Formula; Symmetry; Method; Remark; v_t (polycrystal) [km/s]; Debye temperature from elastic wave velocities [K]
HfTa2SiGe; Pmc21, no. 26; r²SCAN; -; 3.071; 397.1
KSrBr3; Cmcm; GGA-PBEsol; -; 1.295; 133.3
ordered AlAs0.3P0.5Sb0.2; Pm, no. 6; PET-OMat-S (machine-learned potential); -; 3.048; 382.9
NbV5Fe2; I4/mmm, no. 139; MACE-MPA-0 (machine-learned potential); -; 3.100; 436.4
Li2RaGeTe3Se; Cm; PET-MAD-S 1.6 (machine-learned potential); -; 1.562; 162.9
YHo2Cs3Se6; C2/m; PET-OMat-S+D3(BJ) (machine-learned potential); not the ground state; 2.026; 211.9
TaNb2MoW12; Fmmm, no. 69; PET-OMat-S (machine-learned potential); -; 2.582; 338.1
ZrNb3Ti2Ge4; Amm2, no. 38; SevenNet-0 (machine-learned potential); -; 2.420; 313.2